* monoclinic ScBiSb2Te6 in Pm, No. 6, 2D slab, 1 ML: PBE+D3(BJ) formation energy per atom -0.32 eV atom⁻¹
* YInScAlO6 in R3: MACE-MPA-0 (machine-learned potential) formation energy per atom -3.01 eV atom⁻¹
* trigonal ordered Sn0.4Si0.6C in P3m1, No. 156: SevenNet-0 (machine-learned potential) formation energy per atom 0.30 eV atom⁻¹
* ordered Mo0.25W0.75Te2, 2D slab: DFT-PBEsol formation energy per atom -0.09 eV atom⁻¹